First-principles data

DFT-HSE06 gives a pair made of a substitutional aluminum impurity at the zirconium site and a substitutional scandium impurity at the zirconium site (AlZr–ScZr) in monoclinic ZrO2 (charge -1, spin 1/2, about C1 symmetry, nucleus: Zr with 7 O at 2.06 to 2.31 Å, 4.01 Å from the atom with the most spin) (remark: this charge is never the stable one; the isotropic part is numerically unsure by about 3 MHz; the isotropic part lacks core polarization) a principal ⁹¹Zr hyperfine value (smallest in size) of -0.34 MHz, a principal ⁹¹Zr hyperfine value (middle in size) of -0.39 MHz and a principal ⁹¹Zr hyperfine value (largest in size) of -0.88 MHz.